{"formula": "LaHfP2", "sg": "R-3m", "case": "neutral Hf vacancy, 28-atom cell", "xc": "DFT-PBEsol", "density of states within about 0.4 eV of the Fermi level [states/eV per atom]": 0.297}
{"formula": "ZrIrPdAl", "sg": "F-43m", "xc": "r²SCAN-L", "density of states within about 0.4 eV of the Fermi level [states/eV per atom]": 0.586}